First-principles data

amorphous Ga2O3, Ga atom (bonded to 5 O; 3.61 Å from the defect) at an O vacancy with one H 3.0 Å away (charge -1; as H on metal; the missing O was bonded to 3 Ga; the metals nearest to the vacant site are Ga at 1.0 Å, Ga at 1.8 Å, Ga at 2.5 Å, Ga at 3.0 Å and Ga at 3.2 Å); DFT-r2SCAN (remark: not checked against measurements; a learned potential made the glass; metals trap two of the electrons; includes a lasting rearrangement of the glass; without the cell's charged background, about 0.2 eV higher per unit of positive charge; with the core hole its sign may differ); initial-state Ga 1s core-level binding energy shift relative to the Ga average in the defect-free film -0.14 eV; initial-state chemical shift of the Ga 1s XPS binding energy from the same atom's defect-free value 0.09 eV
amorphous In-Ga-Zn oxide (In:Ga:Zn = 1:4:1), Ga atom (bonded to 4 O; 2.84 Å from the defect) at interstitial H (charge -1; as a hydroxyl; nearest metals Ga at 2.4 Å, Ga at 2.6 Å, Zn at 2.7 Å, Ga at 2.8 Å and In at 3.0 Å); DFT-r2SCAN (remark: not checked against measurements; a learned potential made the glass; it may ionize in a larger cell; metals trap two of the electrons, and in HSE06 such forms are almost never as stable as charge +1; without the cell's charged background, about 0.2 eV higher per unit of positive charge; with the core hole its sign may differ); initial-state Ga 1s core-level binding energy shift relative to the Ga average in the defect-free film -0.13 eV; initial-state chemical shift of the Ga 1s XPS binding energy from the same atom's defect-free value -0.10 eV
non-crystalline In–Ga–Zn oxide with [In]:[Ga]:[Zn] = 2:3:1, Ga atom (bonded to 5 O; 3.34 Å from the defect) at interstitial H (charge -1; as H on metal; nearest metals Ga at 1.7 Å, In at 2.2 Å, Ga at 2.8 Å, Zn at 2.9 Å and In at 3.0 Å); DFT-r2SCAN (remark: not checked against measurements; a learned potential made the glass; usually not the lowest form at this charge; includes a lasting rearrangement of the glass; without the cell's charged background, about 0.2 eV higher per unit of positive charge; with the core hole its sign may differ); initial-state Ga 1s core-level binding energy shift relative to the Ga average in the defect-free film -0.23 eV; initial-state chemical shift of the Ga 1s XPS binding energy from the same atom's defect-free value 0.05 eV
amorphous GaZnO_x (Ga/Zn = 5/1), Ga atom (bonded to 4 O; 3.39 Å from the defect) at interstitial H (charge -1; as H on metal; nearest metals Ga at 1.7 Å, Zn at 1.7 Å, Ga at 3.0 Å, Ga at 3.1 Å and Ga at 3.2 Å); DFT-r2SCAN (remark: not checked against measurements; a learned potential made the glass; usually not the lowest form at this charge; includes a lasting rearrangement of the glass; without the cell's charged background, about 0.2 eV higher per unit of positive charge; with the core hole its sign may differ); initial-state Ga 1s core-level binding energy shift relative to the Ga average in the defect-free film 0.04 eV; initial-state chemical shift of the Ga 1s XPS binding energy from the same atom's defect-free value -0.10 eV
amorphous GaZnO_x (Ga/Zn = 1/1), Ga atom (bonded to 4 O; to 5 O without the defect; 3.44 Å from the defect) at an O vacancy holding one H (charge +1; as H on metal; the missing O was bonded to 1 Ga and 2 Zn; nearest metals Zn at 2.0 Å, Ga at 2.1 Å, Zn at 2.3 Å, Ga at 2.9 Å and Ga at 3.2 Å); DFT-r2SCAN (remark: not checked against measurements; a learned potential made the glass; without the cell's charged background, about 0.2 eV higher per unit of positive charge; with the core hole its sign may differ); initial-state Ga 1s core-level binding energy shift relative to the Ga average in the defect-free film 0.23 eV; initial-state chemical shift of the Ga 1s XPS binding energy from the same atom's defect-free value 0.38 eV
non-crystalline In–Ga–Zn oxide with [In]:[Ga]:[Zn] = 3:2:1, Ga atom (bonded to 4 O; 3.20 Å from the defect) at interstitial H (charge -1; as a hydroxyl; nearest metals Zn at 2.4 Å, Ga at 2.4 Å, Ga at 2.5 Å, Ga at 2.7 Å and In at 2.9 Å); DFT-r2SCAN (remark: not checked against measurements; a learned potential made the glass; metals trap two of the electrons, and in HSE06 such forms are almost never as stable as charge +1; includes a lasting rearrangement of the glass; without the cell's charged background, about 0.2 eV higher per unit of positive charge; with the core hole its sign may differ); initial-state Ga 1s core-level binding energy shift relative to the Ga average in the defect-free film -0.18 eV; initial-state chemical shift of the Ga 1s XPS binding energy from the same atom's defect-free value 0.04 eV
amorphous GaZnO_x (Ga/Zn = 1/2), Ga atom (bonded to 4 O; 3.80 Å from the defect) (the lower in shift of 2 such) at an O vacancy with one H 3.9 Å away (charge -1; as H on metal; the missing O was bonded to 4 Zn; the metals nearest to the vacant site are Zn at 1.6 Å, Zn at 1.8 Å, Zn at 1.9 Å, Zn at 2.1 Å and Zn at 2.9 Å); DFT-r2SCAN (remark: not checked against measurements; a learned potential made the glass; it may ionize in a larger cell; metals trap two of the electrons, and in HSE06 such forms are almost never as stable as charge +1; without the cell's charged background, about 0.2 eV higher per unit of positive charge; with the core hole its sign may differ); initial-state Ga 1s core-level binding energy shift relative to the Ga average in the defect-free film -0.78 eV; initial-state chemical shift of the Ga 1s XPS binding energy from the same atom's defect-free value -0.18 eV
amorphous In-Ga oxide (In:Ga = 1:2), Ga atom (with a share of the trapped electrons; neighbours O at 1.92, 1.94, 2.00 and 2.04 Å; nearest metal Ga at 2.49 Å; 3.25 Å from the defect) at interstitial H (charge -1; as a hydroxyl; nearest metals Ga at 2.4 Å, In at 2.6 Å, Ga at 2.7 Å, Ga at 2.8 Å and Ga at 3.1 Å); DFT-r2SCAN (remark: not checked against measurements; a learned potential made the glass; metals trap two of the electrons, and in HSE06 such forms are almost never as stable as charge +1; includes a lasting rearrangement of the glass; without the cell's charged background, about 0.2 eV higher per unit of positive charge; with the core hole its sign may differ); initial-state Ga 1s core-level binding energy shift relative to the Ga average in the defect-free film 0.15 eV; initial-state chemical shift of the Ga 1s XPS binding energy from the same atom's defect-free value -0.07 eV
amorphous GaZnO_x (Ga/Zn = 2/1), Ga atom (bonded to 4 O; 3.07 Å from the defect) at interstitial H (charge +1; as a hydroxyl; nearest metals Ga at 2.5 Å, Ga at 2.6 Å, Ga at 2.7 Å, Zn at 2.9 Å and Ga at 2.9 Å); DFT-r2SCAN (remark: not checked against measurements; a learned potential made the glass; includes a lasting rearrangement of the glass; without the cell's charged background, about 0.2 eV higher per unit of positive charge; with the core hole its sign may differ); initial-state Ga 1s core-level binding energy shift relative to the Ga average in the defect-free film -0.15 eV; initial-state chemical shift of the Ga 1s XPS binding energy from the same atom's defect-free value 0.05 eV
amorphous InGaO_x (In/Ga = 1/5), Ga atom (bonded to 4 O; 2.54 Å from the defect) at an O vacancy holding one H (charge -1; as H on metal; the missing O was bonded to 1 In and 2 Ga; nearest metals Ga at 1.4 Å, Ga at 1.6 Å, In at 2.4 Å, Ga at 2.8 Å and Ga at 3.4 Å); DFT-r2SCAN (remark: not checked against measurements; a learned potential made the glass; metals trap two of the electrons, and in HSE06 such forms are almost never as stable as charge +1; without the cell's charged background, about 0.2 eV higher per unit of positive charge; with the core hole its sign may differ); initial-state Ga 1s core-level binding energy shift relative to the Ga average in the defect-free film -0.30 eV; initial-state chemical shift of the Ga 1s XPS binding energy from the same atom's defect-free value -0.08 eV
amorphous InGaO_x (In/Ga = 1/1), Ga atom (bonded to 5 O; 2.62 Å from the defect) at interstitial H (charge -1; as a hydroxyl; nearest metals In at 2.4 Å, Ga at 2.6 Å, In at 2.8 Å, Ga at 3.1 Å and Ga at 3.3 Å); DFT-r2SCAN (remark: not checked against measurements; a learned potential made the glass; metals trap two of the electrons, and in HSE06 such forms are almost never as stable as charge +1; without the cell's charged background, about 0.2 eV higher per unit of positive charge; with the core hole its sign may differ); initial-state Ga 1s core-level binding energy shift relative to the Ga average in the defect-free film -0.05 eV; initial-state chemical shift of the Ga 1s XPS binding energy from the same atom's defect-free value 0.35 eV